- Pt3Cu2Al (Cmmm, orthorhombic): SevenNet-0 (machine-learned potential) (remark: without LO-TO splitting) highest-frequency Γ mode without LO–TO splitting 307 cm⁻¹
- Ti5ZnGa2 (I4/mmm): HSE D(E) averaged from about 0.2 eV below to about 0.2 eV above E_F 0.534 states/eV per atom
- Fe9Co2Ni (P4/mmm, tetragonal): r²SCAN elastic constant C13 138.1 GPa, elastic constant C33 282.2 GPa, elastic constant C44 130.3 GPa, largest atomic spin magnetic moment 2.954 μ_B, ν_VRH 0.271, longitudinal sound velocity v_l (polycrystalline) 6.255 km s⁻¹
- strontium chromate (SrCrO4) (Pnma, orthorhombic): r²SCAN threshold energy for strong absorption (10 per micrometer) 2.970 eV, R(589 nm) 17.31 %, refractive index at 589 nm 2.425, k at 589 nm 0.000, refractive index at 193 nm 2.303, k at 193 nm 1.350; vs experimental value: SrCrO4 (P21/c): refractive index = 2.01
- Mn4CoPtNi4 (P4/m, tetragonal): DFT-LDA (remark: not the ground state) net magnetization 1.02 μB per atom
- Zn3SnHg2S6 (P1, triclinic), under uniaxial strain of -3.6% in the [100] direction: GGA-PBEsol strain energy per atom 4.289 meV per atom, σ_uniaxial (tensile > 0) -1.586 GPa
- BaZrTiO5 (C2/c, monoclinic): r²SCAN (remark: doubtful) hole eff. mass (directional harmonic avg.) 0.967 m₀
- KVN2 (Fd-3m): GGA-PBEsol (remark: doubtful) mean high-frequency relative permittivity 20.81, directionally averaged long-wavelength refractive index 4.561
- tin selenide (SnSe) (Pm-3m, cubic): WC D(E) averaged from about 0.2 eV below to about 0.2 eV above E_F 0.512 states/eV per atom
- NiTi (P31m, trigonal), under 4 GPa: GGA-PBEsol net magnetization 0.00 μB per atom
- W3MoO12 (I4mm), at 6 GPa: GGA-PBEsol calculated energy gap 0.36 eV
- ordered Sc3Te0.5Se0.5 (Amm2, orthorhombic), under biaxial strain of +3% in the (001) plane: r²SCAN strain energy per atom 18.61 meV per atom, mean in-plane stress σ_∥ (positive = tensile) 4.085 GPa
- Ce2N2Cl5 (Cmmm, orthorhombic), under 1 GPa: r²SCAN (remark: doubtful) D(E) averaged from about 0.2 eV below to about 0.2 eV above E_F 1.084 states/eV per atom
- Hf8V (I4/mmm, tetragonal): r²SCAN D(E) averaged from about 0.2 eV below to about 0.2 eV above E_F 1.562 states/eV per atom
- In4NAs3 (Pmm2), -0.75% biaxial strain in the (001) plane: HSE calculated energy gap 0.00 eV
- copper(III) fluoride (CuF3) (C2/m, monoclinic), shear strain of +3% between the [010] and [001] directions: rev-vdW-DF2 largest atomic spin magnetic moment 1.029 μ_B, median of the energy distribution of optical transitions 2.710 eV, strain energy per atom 0.328 meV per atom, σ_shear 0.271 GPa